Crystal & Space group & System & Method & Remark & Result \\
\hline
Ga-doped polar orthorhombic Hf0.5Zr0.5O2 (Pca2₁) with Ga on 6.25% of cation sites and charge-compensating vacancies on 1.56% of O sites & - & (001) layer under equibiaxial strain of 0%, one Hf15Zr15Ga2O63 special quasi-random cell, domain-wall-free switching with interchange of spacer and polar sublayers & HSE06 on r2SCAN+rVV10 geometries & not checked against measurements & ferroelectric switching barrier 38.4 meV per formula unit \\
wurtzite ZnO & P6_3mc & substitutional C impurity at the O site, charge 0, Cs symmetry, local vibrational mode: the only one & PBEsol at r2SCAN's lattice & its lab check passed, but had no case like this; may lie within the host's longitudinal optical band & harmonic frequency calculated in the 72-atom host supercell with one k-point 579 cm-1 \\
LiNbO3-type LiTaO3 & - & substitutional As impurity at the Ta site, at the chemical-potential limit giving the lowest formation energy, Δμ(As) = -0.26 eV, Δμ(Ta) = -6.03 eV (elemental references) & r2SCAN with HSE06 band edges & not checked against measurements & formation energy (charge 0, Fermi level at VBM) 1.28 eV; formation energy (charge -1, Fermi level at VBM) 5.43 eV; formation energy (charge -2, Fermi level at VBM) 8.82 eV; formation energy with the Fermi level at midgap 1.28 eV \\
the fcc Cu(111) / 7.5 H atoms per nm² / fcc Cu(111) junction & - & listed from the bottom up, close-packed rows parallel, the two leads aligned & r2SCAN meta-GGA & this method missed its lab check; an idealized interface & W_sep (weakest cleavage plane) 2.20 J/m2 \\
lone ruthenium adatom on suspended monolayer 1H-WSe2 with one oxygen dopant replacing an Se atom of the upper face & - & - & r2SCAN+rVV10 & not checked against measurements; a trap on the path costs more to leave; assumes that the spin changes freely & energy barrier for penetration through the sheet from above, measured from the landing site 1.38 eV; bottom-to-top penetration barrier (Eb) from the as-landed adsorbed state 1.52 eV \\
TaCl5 (g) + 5 Al(CH3)3 (g) = Ta (s) + 5 Al(CH3)2Cl (g) + 5 CH3 (g) & - & - & optB88-vdW//rev-vdW-DF2 & this method missed its lab check, putting depositions too far uphill & reaction energy without zero-point or thermal corrections 6.90 eV; reaction free energy at 200 °C with each gas at 1 bar 3.68 eV; reaction free energy at 300 °C with each gas at 1 bar 3.10 eV; reaction free energy at 400 °C with each gas at 1 bar 2.52 eV \\
4H-SiC(11-20) covered with H & - & reaction CH3(g) + H* → CH4(g) (abstraction by a radical) at a surface Si atom, 1.07 nm² surface cell & r2SCAN+rVV10 & not checked against measurements & precursor-state adsorption energy before reaction (negative = bound) -0.14 eV; reaction energy ΔE, separated reactants → separated products -0.77 eV; pre-desorption reaction energy, from separated reactants to adsorbed products -0.91 eV; ΔE_des of the gaseous product 0.14 eV \\
amorphous In-Zn oxide (In:Zn = 1:1) & - & In atom (neighbours O at 2.02, 2.12, 2.13, 2.17 and 2.23 Å; nearest metal In at 3.22 Å; 2.8 Å from the defect) at interstitial H (charge +1; as a hydroxyl; nearest metals In at 2.6 Å, In at 2.6 Å, In at 2.7 Å, In at 2.8 Å and In at 2.8 Å) & HSE06 ΔSCF on r2SCAN geometries & not checked against measurements; a learned potential made the glass; includes a lasting rearrangement of the glass; without the cell's charged background, about 0.2 eV higher per unit of positive charge & EB(In 3d) − ⟨EB(In 3d, defect-free film)⟩ 0.26 eV \\
zinc-blende SiGe & F-43m & substitutional Se impurity at the Si site, an ordered alloy, charge +2, atom: Se with 4 Ge at 2.58 to 2.59 Å, part of the defect & r2SCAN ΔSCF & such values missed their lab check, which had only other elements; one k-point can split like atoms by about 0.3 eV; less sure, as charge may have moved towards the hole & Se 3d XPS chemical shift vs. Se on the Si site (q = 0) 1.24 eV; final-state relaxation contribution to the Se 3d BE shift (reference: Se on the Si sublattice at charge 0) 0.02 eV \\
Ru & P63/mmc & interstitial Cl, another low site, Cl next to 4 Ru, 1.50 Å from the nearest ideal Ru site & r2SCAN meta-GGA & - & minimum Cl-Ru distance 2.05 angstrom \\
single Ti adatom on the Si-terminated (021) surface of C49-TiSi2 & - & unreconstructed & r2SCAN + transition-state theory with r2SCAN vibrations & this method missed its lab check on pure metals' adatoms; uses lower magnetic states in which it wasn't relaxed; another, rearranged cut of this plane is lower; this ideal face wouldn't be stable in equilibrium & log10 of the defect diffusion coefficient along [100] in cm²/s at 300 °C -13.4; common logarithm of the surface mass-transport product δD (cm³/s) for diffusion along [100] in stoichiometric material at 100 °C -46.8; common logarithm of the surface mass-transport product δD (cm³/s) for diffusion along [100] in stoichiometric material at 300 °C -33.8; common logarithm of the surface mass-transport product δD (cm³/s) for diffusion along [100] in stoichiometric material at 400 °C -30.2 \\
amorphous SiO2 with 4.1 OH per nm² & - & etch step (*O)Si(OH)3 + H2O(g) → *OH + Si(OH)4(g) (H2O breaking the last Si-O back bond; once the site has reacted with 2 H2O), at the Si that starts bonded to O at 1.62, O at 1.63, O at 1.63 and O at 1.63 Å, whose 1.63 Å bond breaks, 1.45 nm² cell & HSE06-D3(BJ)//r2SCAN+rVV10 with a CCSD(T) cluster correction & r2SCAN+rVV10 missed its lab check on barriers; a higher saddle may lie on the way; one patch of a glass that a learned potential made; one site of one small amorphous model; the surface is metastable, as it has a lower form & activation energy Ea with respect to the adsorbed reactant state 1.79 eV; transition state energy ETS referenced to the free reactants 1.17 eV; E(TS) − E(adsorbed products) 1.10 eV \\
gas-phase formation of BHBr2 and BH2Br from BBr3 and BH3 via ligand exchange & - & - & PBE0-D3(BJ)//ωB97X-D3(BJ) & not checked against measurements & singlet TS enthalpy at 298 K with respect to the isolated reactants (step 1 of 2) -20.4 kJ/mol \\
gaseous GaMe(OH2) & - & name: aqua(methyl)gallium & ωB97X-D3(BJ) & - & ZPVE 1.582 eV; minimum harmonic frequency ω_min 122 cm-1; largest harmonic wavenumber 3939 cm-1 \\
polar orthorhombic (space group No. 29) ZrO2 co-substituted with La (6.25% of cation sites) and Ge (3.12% of cation sites) plus compensating O-site vacancies (1.56% of O sites) & - & fully relaxed Zr29La2GeO63 supercell, one special quasi-random structure & GGA-PBEsol & not checked against measurements & average high-frequency dielectric constant ε∞ 5.42 \\
HfZrO4 & Cmmm & substitutional Si impurity at the O site, occupying the 4g lattice site, which has 1 hafnium and 2 zirconium nearest neighbours at 2.10 Å on average & r2SCAN meta-GGA & - & nearest-neighbour Si–O distance, charge state +6 1.64 angstrom; Δr(Si) from the lattice site, q = +6 1.85 angstrom; nearest-neighbour Si–O distance, charge state +4 1.71 angstrom; Δr(Si) from the lattice site, q = +4 1.73 angstrom; nearest-neighbour Si–O distance, charge state 0 1.78 angstrom; Δr(Si) from the lattice site, q = 0 1.04 angstrom \\
InGaZnO4 & P2/m & substitutional vanadium impurity at the Ga site, ordered-cation model, N↑ − N↓ equivalent to 0 μB at q = +2 and 1 μB at q = +1 & HISS + one-dimensional multiphonon theory with HSE06 coupling & depends on where the coupling is taken; such values missed their lab check badly, and real capture can be far faster & direct MPE hole capture cross section at 300 K (initial charge +1) 5.4e-21 cm² \\
otherwise hydrogen-terminated Si(110) surface & - & reaction GeH4(g) → GeH3* + H* (dissociative adsorption) at two bonded surface atoms (bare Si and bare Si), 1.25 nm² surface cell & HSE06-D3(BJ)//r2SCAN+rVV10 with a CCSD(T) cluster correction & r2SCAN+rVV10 missed its lab check on barriers & energy barrier measured from the adsorbed state 0.55 eV; relative energy of the transition state (zero = separated reactants) 0.21 eV; energy barrier of the reverse step 2.74 eV; overall reaction barrier, maximum energy rise from any state to a subsequent state 0.55 eV \\
wurtzite GaN with Sc on 16.7% of the cation sites & - & (0001) film at 0% biaxial strain, one quasi-random Ga40Sc8N48 cell & DFT-LDA & not checked against measurements & static dielectric constant in the c-plane, strain-clamped 10.35; static k value along c at fixed strain 11.94 \\
R3m-phase InGaZnO4 doped on the Ga site at Ta/(Ta + Ga) = 11.1 at.% (1.4×10²¹ Ta atoms/cm³) & - & Ga/Zn layer-ordered crystal, periodic neutral dopants, pristine r2SCAN cell, no SOC & LAK on r2SCAN geometries & not checked against measurements & electron Fermi energy (EF − Ec) with the donors replaced by host atoms and their electrons compensated by jellium 1.855 eV \\
atomic boron occupying a subsurface interstice of nickel/silicon-terminated NiSi(111) & - & axes b < a < c, 1.3 B atoms/nm², most stable site up to 2.15 Å deep & rev-vdW-DF2 & - & ν_min(B) (lowest of 3 modes, fixed host) 303 cm-1; vibrational wavenumber of B in the frozen host (intermediate mode of three) 499 cm-1; largest of the three boron vibration frequencies in the rigid-lattice approximation 567 cm-1 \\
abstraction reaction Zn(CH3)2 + OH → Zn(CH2)(CH3) + H2O in the gas phase & - & - & CCSD(T)//ωB97X-D3(BJ) & the same calculation in ωB97M-V missed its lab check on activation energies; its basis overbinds saddles with such heavy atoms, so the barrier is probably too low & enthalpy barrier at 298 K with respect to the free reactants on the doublet potential energy surface -25.6 kJ/mol \\
atomic carbon occupying a subsurface interstice of cobalt/silicon-terminated CoSi2(110) & - & C coverage of 1.2 atoms/nm², most favorable site 2.15 to 4.3 Å beneath the surface & r2SCAN+rVV10 on rescaled rev-vdW-DF2 geometries & the same calculation in rev-vdW-DF2 missed its lab check on pure metals; metastable, as a structure with a displaced host atom lies lower & C incorporation energy referenced to gaseous CH4 minus 2 H2 (negative means exothermic) 4.12 eV; E − E(C on surface) 1.71 eV \\
amorphous In-Zn mixed oxide with a molar In-to-Zn ratio of 2:1 & - & In atom (bonded to 5 O; 3.69 Å from the defect) at interstitial H (charge -1; as H on metal; nearest metals Zn at 1.6 Å, In at 2.1 Å, In at 3.1 Å, In at 3.6 Å and Zn at 3.6 Å) & HSE06 on r2SCAN geometries & such values missed their lab check, which had only other elements; a learned potential made the glass; usually not the lowest form at this charge & ¹¹⁵In C_Q -193 MHz \\
the aqueous cleavage of the Ga-O bond of Ga(OH)2(H2O)-OZn(OH)(H2O)2 (a cluster model of an oxide of In, Ga, Zn or Sn, such as IGZO or ITO) by OH⁻ & - & 3 further explicit waters, etchant at 1 mol/L, hydrolysis & r2SCAN-D4/SMD//B3LYP-D4 & this method missed its lab check; includes the metal's uptake of water; the metal may hold too few waters; forms with a further bridge, which can be much lower, were left out & ΔG(separated reactants → reactant complex) at 25 °C -36.5 kJ/mol; activation free energy ΔG‡ for breaking the Ga-O bond at 25 °C (referenced to infinitely separated reactants) -0.3 kJ/mol; relative free energy of the product complex (PC) at 25 °C, with the sum of the isolated reactants set to zero -28.7 kJ/mol \\
amorphous Al2O3 with 7.2 OH per nm² & - & reaction O-H* + Ta(NMe2)5 → O-Ta(NMe2)4* + HNMe2 (Ta(NMe2)5 = pentakis(dimethylamido)tantalum), 1.11 nm² cell & r2SCAN+rVV10 & one patch of a glass that a learned potential made; other bonds change too; the slab has a lower form & Bader charge of the reacting O atom at the transition state -1.47 e; Bader charge of the reacting H atom at the transition state 0.58 e; Bader charge of the reacting Ta atom at the transition state 2.75 e; Bader charge of the reacting N atom at the transition state -1.22 e \\
gas-phase ion-pair formation e⁻ + AsH(vinyl) → AsH⁻ + C2H3⁺ + e⁻ & - & - & r2SCAN-D4//ωB97X-D3(BJ) & not checked against measurements & thermochemical onset at 0 K 10.63 eV \\
α-SnO & - & substitutional Sr impurity at the Sn site, Δμi = 0 for all elements, relative to the elemental phases & r2SCAN+rVV10 with HSE06 band edges & an unsure finite-size correction; not checked against measurements & formation energy with the Fermi level at midgap -3.13 eV; ground-state defect charge for EF − EV = Eg/2 0.00 e \\
antimony-doped 4H-SiC (P6_3mc) containing 1.3×10²¹ cm⁻³ of substitutional Sb_C (2.78% of that sublattice) & - & ordered neutral h-site dopants, 4 Si neighbors, undoped-host lattice (r2SCAN), site sym. 3m, w/o SOC & HSE06 on r2SCAN geometries & not checked against measurements; another form is close in energy, and other methods may prefer it; the valence band edge is ill-defined & theoretical mean energy of the second-lowest impurity band in the gap (above the valence band edge) 0.48 eV; theoretical bottom of the second-lowest impurity band in the gap (above the valence band edge) 0.13 eV; theoretical top of the second-lowest impurity band in the gap (above the valence band edge) 0.69 eV; filling of the second-lowest impurity band in the gap 100 %; share on Sb of the second-lowest impurity band in the gap 34 %; share on Sb's neighbors of the second-lowest impurity band in the gap 13 % \\
elementary step MoOCl4* → MoOCl3* + Cl* on Zn-covered Mo(110) with 14.3 preadsorbed Zn atoms per nm² & - & surface cell area 1.12 nm² & harmonic transition-state theory on RPBE//rev-vdW-DF2 & DFT didn't follow the whole path; may be too fast, as any rise to the separated fragments isn't counted & log10 of the forward rate constant in s⁻¹ at 200 °C 7.2; log10 of the forward rate constant in s⁻¹ at 300 °C 8.2; log10 of the forward rate constant in s⁻¹ at 400 °C 8.8; reactive sticking coefficient at 300 °C (log10) -0.7 \\
reaction Ti(N(CH3)2)2(NH)Cl2* → Ti(N(CH3)2)2(NH)Cl* + Cl* on N/Ti-terminated TiN(100) & - & - & r2SCAN+rVV10//rev-vdW-DF2 & the same calculation in rev-vdW-DF2 missed its lab check & transition-state energy relative to the adsorbed reactant 0.63 eV \\
AlN(0001) with adsorbed H & - & reaction GaCH3(g) + H* → GaH(CH3)* (insertion in a surface bond) at a surface Al atom, three-quarters of the surface atoms H-terminated, A = 1.00 nm² per cell & transition-state theory on RPBE//r2SCAN+rVV10 & not checked against measurements; the saddle may be that of another motion & log10(rate/s⁻¹) per free site from the gas at 1 Torr, 1600 °C 3.2; base-10 logarithm of the rate constant (s⁻¹) at 1100 °C, with the adsorbed state as the initial state 7.7; base-10 logarithm of the rate constant (s⁻¹) at 1350 °C, with the adsorbed state as the initial state 8.5; base-10 logarithm of the rate constant (s⁻¹) at 1600 °C, with the adsorbed state as the initial state 9.1 \\